First-principles data

r2SCAN on HSE06 geometries predicts that the O_N–v_N pair in wurtzite gallium mononitride in #186 (charge +1, spin 1/2, about Cs symmetry, nucleus: N with 4 Ga at 1.94 to 1.95 Å, 3.73 Å from the atom with the most spin, mean of 2 alike) (remark: in a test radical the isotropic part was over 25% off the all-electron value) has a ¹⁴N Fermi contact hyperfine constant of 14.2 MHz and a dipolar hyperfine coupling T of ¹⁴N (A∥ = A_iso + 2T) of 1.51 MHz.
hybrid DFT (HSE06) predicts that Be on Al's site next to Ca on Al's site in wurtzite AlN in P63mc (charge -1, spin 1/2, about C1 symmetry, nucleus: N with 1 Be at 1.79 Å, 2 Al at 1.90 to 1.92 Å and 1 Ca at 2.21 Å, with the most spin) has a ¹⁴N Fermi contact hyperfine constant of 28.1 MHz, a dipolar hyperfine coupling T of ¹⁴N (A∥ = A_iso + 2T) of 35.7 MHz, a quadrupolar coupling constant C_Q for nitrogen-14 of 5.01 MHz, an EFG asymmetry parameter η of 0.05, a N↑ − N↓ in the atom's Voronoi cell of 0.752 electrons and a PAW-sphere s spin population of the atom of 0.020 electrons.
DD-PBE0 on HSE06 geometries predicts that the C_N–v_B pair in h-boron nitride in #194 (at the measured lattice, charge -1, spin 1/2, about C1 symmetry, nucleus: N with 2 B at 1.47 to 1.59 Å and 1 C at 1.59 Å, 1.59 Å from the atom with the most spin) (remark: a lower, rearranged state exists) has a ¹⁴N Fermi contact hyperfine constant of -2.46 MHz, a dipolar hyperfine coupling T of ¹⁴N (A∥ = A_iso + 2T) of 3.44 MHz, a quadrupolar coupling constant C_Q for nitrogen-14 of 3.50 MHz and a N↑ − N↓ in the atom's Voronoi cell of 0.048 electrons.